First-principles data

Task: estimate the r2SCAN meta-GGA result for ScZr3Pt2 (Pmc2_1).
Answer: unscreened plasma energy of free electrons 2.65 eV, least unscreened plasma energy over polarisations 2.06 eV, lowest plasmon 14.14 eV, sunlight absorbed by an opaque piece 47 %, daylight through a 10 nm film 27 % and width of hyperbolic range 0.00 eV

Q: What does r²SCAN+rVV10 give for Tl2CdCl4 (Pbam)?
A: The mean electron effective mass is 0.65 electron masses.

Q: What does r2SCAN meta-GGA give for AuRhSnS3 (Cmcm)?
A: The states at the Fermi level per eV per atom of its element (Au 5d) is 0.19, the states at the Fermi level per eV per atom of its element (Rh 4d) is 0.34, the states at the Fermi level per eV per atom of its element (Sn 5s) is 0.084, the states at the Fermi level per eV per atom of its element (Sn 5p) is 0.20 and the states at the Fermi level per eV per atom of its element (S 3p) is 0.25.

Task: estimate the r2SCAN meta-GGA result for Rb2ThTeO6 (Fm-3m).
Answer: distance to the next valence band 0.00 eV